Computed values

According to r2SCAN meta-GGA, Sr2Mo2O5 (Cmcm) has a density ρ of 6.10 g/cm³, an energy relative to competing phases of 42 meV/atom, an E$_{coh}$ of 5.72 eV per atom and a total DOS at the Fermi energy of 0.38 per eV per atom.